Simulation summary

gaseous C2F⁻, singlet, anion of: fluoroethynyl radical by ωB97X-D3(BJ) → C-C distance 1.236 Å, C-F bond length 1.336 Å, C-C-F angle 180 degrees
gaseous CF2=CH⁻, singlet, anion of: 2,2-difluorovinyl radical by ωB97X-D3(BJ) → C-C distance 1.304 Å, C-H bond length 1.099 Å, shortest C-F bond length 1.378 Å, longest C-F bond length 1.407 Å
Ir (iridium) in No. 225, pair of C atoms occupying interstitial sites, supercell size: 108 sites by r2SCAN → C-C distance (in the most stable configuration found) 4.71 Å
reactant complex of the gas-phase reaction HfCpCl3 + Si(OCH3)(OSiH3)3 → Hf(OSi(OSiH3)3)Cl3 + cyclo[CH(CH3)CHCHCHCH], singlet; second reactant: a molecular model of a methoxy group; surface modeled: silica by ωB97X-D3(BJ) → C-C distance (bond that the reaction forms) 3.36 Å, C-C Mayer bond order (bond that the reaction forms) 0.00